Simulation summary

Compound  Space group  Case  Method  Remark  Result
an extra Rh atom in amorphous SiO2  -  charge -1, Fermi level at mid-gap, mean over cells' lowest sites  DD-PBE0 on r2SCAN geometries  not checked against measurements; a learned potential made the glass  solution energy (against a free Rh atom) 1.95 eV
borophosphosilicate glass (Si28B6P4O75, B:P:Si = 3:2:14)  -  one CO molecule, most stable location in one simulation box, center-to-nearest-atom distance in undisturbed glass: 3.03 Å, shortest O···O contact: 2.83 Å  r2SCAN+rVV10  not checked against measurements; the glass is a bond-switching model  solution energy (from the free gas, negative if bound) -0.33 eV; zero-point correction to the solution energy 0.04 eV
low-density a-SiO2  -  one triplet O2 molecule, most stable location in one simulation box, center-to-nearest-atom distance in undisturbed glass: 3.25 Å, shortest O···O contact: 3.19 Å  r2SCAN on r2SCAN+rVV10 geometries  not checked against measurements; the glass is a bond-switching model; the search can miss sites where the gas takes an electron or reacts  solution energy (from the free gas, negative if bound) -0.10 eV
Al atom dissolved interstitially in amorphous MgAl2O4  -  charge state q = +3, electron chemical potential at midgap, average over the cells' most stable sites  HSE06 on r2SCAN geometries  not checked against measurements; a learned potential made the glass  solution energy (against a free Al atom) -5.89 eV
HfN  Fm-3m  manganese atom occupying a nitrogen lattice site (MnN), element-rich limits at μ_i = μ_i(pure element) or where a vacancy formation energy reaches zero, other compounds neglected  optB86b-vdW on r2SCAN geometries  not checked against measurements  solution energy (Hf-rich, Mn from bulk Mn) 3.91 eV; solution energy (N-rich, Mn from bulk Mn) 5.57 eV
NbAl3  I4/mmm  H bound to the Al vacancy, symmetry-distinct Al site of lowest energy, 2 H–Nb and 2 H–Al contacts, vacancy creation included, H2 gas and elemental Al as reservoirs  RPBE on rescaled r2SCAN geometries  not checked against measurements  solution energy (without zero-point energy) 1.92 eV
W2C  P-31m  nickel interstitial (Ni_i)  PBEsol on r2SCAN geometries  not checked against measurements  solution energy (against bulk Ni) 2.29 eV
ZrN  Fm-3m  lithium atom occupying a zirconium lattice site (LiZr)  r²SCAN  not checked against measurements  solution energy (against bulk Li and bulk Zr) 1.02 eV